DFT results

1. Al substituting for Si near the SiO2/Al0.25Ga0.75N interfaces on both polar faces, 2.4 Å into the amorphous SiO2 from interface 1, the metal face, (0001), of Al0.25Ga0.75N against SiO2, at a site bonded to 4 O: TASK (remark: one site in one model; shallow levels aren't counted) charge state stable throughout the band gap of Al0.25Ga0.75N -1 e
2. Ga substituting for Si near the Si3N4/Al0.25Ga0.75N interfaces on both polar faces, 0.8 Å into the amorphous Si3N4 from interface 2, the N face, (000-1), of Al0.25Ga0.75N against Si3N4, at a site bonded to 4 N: r²SCAN (remark: one site in one model; shallow levels aren't counted) charge state stable throughout the band gap of Al0.25Ga0.75N -1 e